1. cubic Yb4As3 (No. 220), neutral xenon at an interstitial site (Xe(i)), 28-atom cell, As-rich: r2SCAN E_f 7.10 eV
2. hexagonal Ni2ScSi (No. 194), neutral silicon self-interstitial (Si(i)), 32-atom cell: r2SCAN density of states within about 0.4 eV of the Fermi energy 0.462 states/eV per atom
3. triclinic Zr5Hf3N8 (No. 2), substitutional oxygen on the nitrogen site (O(N)) (site 2 of 4), 1 in 16: HSE06 density of states within about 0.4 eV of the Fermi energy 0.264 states/eV per atom
4. CaRu6P4 (P-6m2), Se substituting for P (9-fold site), 1 in 12: HSE06 ΔE_sub 2.16 eV
5. hexagonal SnGaZr4C2 (No. 187), (11-20) face, 5.0 Å film: HSE12s calculated band gap 0.00 eV
6. Fe5Al6 (Immm): r2SCAN magnetic moment per atom 0.67 μB per atom
7. tetragonal ZnLa2Mg (No. 123), (110) face, 10.7 Å film: vdW-DF-cx electron work function 2.19 eV
8. orthorhombic In5Hf2Lu (No. 65): PBEsol average volume per atom 21.9 Å³ per atom